At the MACE-MPA-0 (machine-learned potential) level, rock salt lead monoselenide (Fm-3m) shows a longitudinal sound speed in the polycrystalline material of 3.047 km s⁻¹, a transverse acoustic velocity vT in polycrystalline form of 1.673 km s⁻¹ and a ΘD (elastic) of 178.3 K. Measurements on PbSe (Fm-3m) find a longitudinal speed of sound of 3200 m/s (300 K, ultrasonic pulse-echo), a transverse speed of sound of 1750 m/s (300 K, ultrasonic pulse-echo) and a Debye temperature of 141 K (rock-salt).
At the GGA-PBEsol level, CoCu (P63/mmc) shows a longitudinal sound speed in the polycrystalline material of 5.632 km s⁻¹, a transverse acoustic velocity vT in polycrystalline form of 2.827 km s⁻¹ and a ΘD (elastic) of 426.5 K.
According to r²SCAN, rock salt cadmium monoxide has a longitudinal sound speed in the polycrystalline material of 5.188 km s⁻¹, a transverse acoustic velocity vT in polycrystalline form of 2.551 km s⁻¹ and a ΘD (elastic) of 362.5 K. In experiments on CdO (Fm-3m), the Debye temperature is 255 K (NaCl type, 298 K, diffraction, X-ray Debye-Waller factors).
According to GFN1-xTB (tight binding), Al2GaPAs2 (P1) has a longitudinal sound speed in the polycrystalline material of 5.309 km s⁻¹, a transverse acoustic velocity vT in polycrystalline form of 2.849 km s⁻¹ and a ΘD (elastic) of 337.8 K.
According to GGA-PBE, Si4Ge3C (P-43m) has a longitudinal sound speed in the polycrystalline material of 6.796 km s⁻¹, a transverse acoustic velocity vT in polycrystalline form of 4.102 km s⁻¹ and a ΘD (elastic) of 511.0 K.
At the r²SCAN level, RuGe (Pm-3m) shows a longitudinal sound speed in the polycrystalline material of 5.607 km s⁻¹, a transverse acoustic velocity vT in polycrystalline form of 2.676 km s⁻¹ and a ΘD (elastic) of 375.0 K.
According to PET-OMat-S (machine-learned potential), ordered Ge0.9Sn0.05Si0.05 (Cm) has a longitudinal sound speed in the polycrystalline material of 4.681 km s⁻¹, a transverse acoustic velocity vT in polycrystalline form of 2.845 km s⁻¹ and a ΘD (elastic) of 322.9 K.
According to r²SCAN, ordered Cs0.25Rb0.75H (Pm-3m) has a longitudinal sound speed in the polycrystalline material of 2.776 km s⁻¹, a transverse acoustic velocity vT in polycrystalline form of 1.673 km s⁻¹ and a ΘD (elastic) of 180.0 K.